Simulation summary

Formula & Symmetry & System & Method & Remark & Result \\
\hline
α-triphosphorus pentanitride & C2/c, monoclinic & Se$_{N}$ center (site 3 of 3), 1-in-30 replacement & LDA & - & net μ$_{spin}$ per cell 1 μB; largest atomic spin magnetic moment 0.143 μB \\
Rb4CuSi2O7 & P-1 & S substituting for O (site 3 of 4), 1 in 14 & GGA-PBEsol & - & net μ$_{spin}$ per cell 2 μB; largest atomic spin magnetic moment 0.549 μB \\
beta-manganese tetraborate & - & Sn$_{B}$ center (site 1 of 2), 1-in-16 replacement & LDA & - & net μ$_{spin}$ per cell 19 μB; largest atomic spin magnetic moment 4.504 μB \\
AgBa$_{2}$O$_{6}$I & R$\bar{3}$, rhombohedral & neutral Ag$_{I}$ center, 40-atom simulation cell & r2SCAN+D3(BJ)-ATM & doubtful & net μ$_{spin}$ per cell 2 μB; largest atomic spin magnetic moment 0.191 μB \\
NiC$_{2}$N$_{2}$S$_{2}$ & C2/m, monoclinic & neutral N$_{S}$ center, 42-atom simulation cell & r²SCAN & - & net μ$_{spin}$ per cell 11 μB; largest atomic spin magnetic moment 1.492 μB \\
AlYGe$_{2}$O$_{7}$ & C2, monoclinic & neutral Vac$_{Ge}$ center, 33-atom simulation cell & PBEsol+SOC & - & net μ$_{spin}$ per cell 3.995 μB; largest atomic spin magnetic moment 1.103 μB; maximum absolute m$_{orb}$ over all atomic sites 0.006 μB \\
AlGa$_{7}$TeSe$_{7}$ & P3m1, trigonal & neutral Vac$_{Ga}$ center (site 4 of 7), 48-atom simulation cell & rVV10 & doubtful & net μ$_{spin}$ per cell 0.229 μB; largest atomic spin magnetic moment 0.015 μB \\
hafnium silicate (HfSiO$_{4}$) & I4$_{1}$/amd, tetragonal & Rh$_{Hf}$ center, 1-in-8 replacement & GGA-PBEsol & - & net μ$_{spin}$ per cell 1 μB; largest atomic spin magnetic moment 0.500 μB \\
tetragonal lanthanum vanadate & I4$_{1}$/amd, tetragonal & Fe$_{V}$ center, 1-in-6 replacement & OFR2 & - & net μ$_{spin}$ per cell 3 μB; largest atomic spin magnetic moment 2.050 μB \\
YLa$_{3}$O$_{6}$ & R$\bar{3}$, rhombohedral & Pb$_{Y}$ center (site 1 of 2), 1-in-4 replacement & r²SCAN & - & net μ$_{spin}$ per cell 1 μB; largest atomic spin magnetic moment 0.206 μB \\
BeCa$_{2}$N$_{2}$ & I4/mmm, tetragonal & O$_{N}$ center, 1-in-10 replacement & SCAN+rVV10 & doubtful: the moment doesn't fit the electron count, so bands are partly filled on this k-mesh & net μ$_{spin}$ per cell 0.629 μB; largest atomic spin magnetic moment 0.015 μB \\
Be2Y2SiO7 & P-421m & neutral Y interstitial, 48-atom cell & GGA-PBEsol & - & net μ$_{spin}$ per cell 1 μB; largest atomic spin magnetic moment 0.189 μB \\